DFT results

- SnCdSeTe (P4mm): PBEsol compression modulus 46 GPa
- RuIr₂Zn₆Pd₃ (Cmmm): r2SCAN E_form -0.36 eV per atom
- LaYO₃ (P3̄m1): DD-r2SCANH computed bandgap energy 6.27 eV
- CdBe₂STe₂ (C222): SOGGA cell volume per atom 20.4 A^3/atom